Calculated properties

r2SCAN+rVV10 run on P63/mmc Co(0001) on P-3m1 La2O3(0001) (remark: this method failed a lab check: work of separation) finished: work of separation W_sep = 1.36 J/m²
r2SCAN+rVV10 run on LiF(100) with an AgScO2(01-12) overlayer finished: work of separation W_sep = 0.58 J/m², shortest nearest-neighbor distance across the interface = 1.94 angstrom, interface dipole = 1.16 eV
r2SCAN+rVV10 run on Pnma CaZrO3(001) on Fd-3m ZnGa2O4(110) finished: work of separation W_sep = 2.51 J/m², shortest nearest-neighbor distance across the interface = 1.86 angstrom, interface dipole = -1.59 eV
r2SCAN+rVV10 run on Ag(001) on TiO2(101) (rutile structure) (remark: this method failed a lab check: a work of adhesion's change between two substrates) finished: work of separation W_sep = 0.83 J/m², interfacial work of adhesion (bounded above by 2γ of the metal) = 0.83 J/m², contact angle (CA) = 111 deg
r2SCAN+rVV10 run on BaMoO4(101) with a MgF2(101) overlayer finished: work of separation W_sep = 0.61 J/m², shortest nearest-neighbor distance across the interface = 2.13 angstrom, interface dipole = 2.38 eV
r2SCAN+rVV10 run on AlP(110) with a K2Te(111) overlayer finished: work of separation W_sep = 0.19 J/m², shortest nearest-neighbor distance across the interface = 3.23 angstrom, interface dipole = -1.10 eV
r2SCAN+rVV10 run on InTe(111) with a hexagonal C(0001) overlayer finished: work of separation W_sep = 0.28 J/m², shortest nearest-neighbor distance across the interface = 3.63 angstrom, contact potential difference V_CPD = -0.78 eV
r2SCAN+rVV10 run on ErAs(100) with a Fe(100) overlayer finished: work of separation W_sep = 2.30 J/m², shortest nearest-neighbor distance across the interface = 2.64 angstrom, contact potential difference V_CPD = -0.28 eV